Task: estimate the GGA-PBE result for CsCl-type MnV (-1% biaxial strain in the (001) plane).
Answer: electronic density of states at the Fermi level N(E_F) 0.296 states/eV per atom, mean magnitude of the group velocity on the Fermi surface 5.672 10⁵ m/s, E_strained − E_unstrained 4.225 meV/atom and average in-plane stress (σ_xx + σ_yy)/2 (tensile > 0) -5.594 GPa

Q: What does EAM (force field) give for TaMoCo6 (P4/mmm) (+3% biaxial strain in the (001) plane)?
A: The E_strained − E_unstrained is 3.427 meV/atom and the average in-plane stress (σ_xx + σ_yy)/2 (tensile > 0) is 1.182 GPa.

Task: estimate the GGA-PBE result for TaAsCl (P-6m2, No. 187) (P-6m2 order with 0% unlike pairs) (remark: doubtful: it includes the strain energy of another functional's geometry).
Answer: relative energy vs. the P-6m2 ordering with 33% heteroatomic pairs -51.19 meV/atom

Task: estimate the LAK result for Zr2LaNaO6 (Pmma, No. 51) (Pmma order with 67% unlike pairs).
Answer: hole effective mass m_h* harmonically averaged over directions 1.883 m₀